Q: What does transition-state theory on optB88-vdW//r2SCAN+rVV10 give for methoxo(methyl)bis(methylcyclopentadienyl)hafnium adsorbed on amorphous HfO2 with 6.7 F per nm² (1.19 nm² cell) (remark: not checked against measurements; one patch of a glass that a learned potential made; the slab has a lower form)?
A: The Arrhenius E$_{des}$ for intact molecular desorption at 250 °C is 1.90 eV, the log10 of the molecular desorption rate constant in s⁻¹ at 150 °C is -2.1, the log10 of the molecular desorption rate constant in s⁻¹ at 250 °C is 2.2, the log10 of the molecular desorption rate constant in s⁻¹ at 350 °C is 5.2 and the log10 of the molecular desorption rate constant in s⁻¹ at 450 °C is 7.3.